With r²SCAN, we obtain for Ta (space group P-421m, no. 113) a spectral width of the indefinite-permittivity range of 0.00 eV and an average imaginary part of the interband relative permittivity (800–2500 nm) of 66.

Calculations on BiCdNpO6 (space group P-31c) with HSE06 yield a theoretical bandgap of 2.01 eV.

Calculations on SnAl5La12 (space group Immm, no. 71) with r²SCAN yield a heat of formation of -0.33 eV/atom.

Calculations on YPt2CuSi2 (space group P-3m1) with r²SCAN yield a Drude plasma energy ħΩ_p of 6.05 eV, a v_F,rms of 7.11 ×10⁵ m/s, a resistivity–mean free path product (ρλ) of 10.5 ×10⁻¹⁶ Ω m², a minimum unscreened plasma frequency of 3.19 eV, a highest plasma frequency ω_p in any direction of 7.05 eV and a ρ × λ (best axis) of 8.06 ×10⁻¹⁶ Ω m².

Calculations on NiLaSi3 (space group I4mm, no. 107) with r²SCAN yield an average imaginary part of the interband relative permittivity (800–2500 nm) of 34.

With HSE06, we obtain for Bi2CaTeO8 (space group Cmmm, no. 65) a theoretical bandgap of 0.00 eV.

With r2SCAN+U, we obtain for Ta3TiO6 (space group R-3, no. 148) a band-gap shift per unit pressure of 3.8 meV/GPa, a theoretical band-gap deformation potential dE_g/d ln V of -0.64 eV, a theoretical direct-gap volume deformation potential a_V of -1.33 eV and a hydrostatic bulk modulus of 171 GPa.

With r²SCAN, we obtain for La8C3NCl4 (space group R-3m, no. 166) an optical absorption per unit volume of a small spherical particle in water between 400 and 700 nm of 15 μm²/μm³ and an optical absorption per unit volume of a small spherical particle in water between 700 and 1350 nm of 16 μm²/μm³.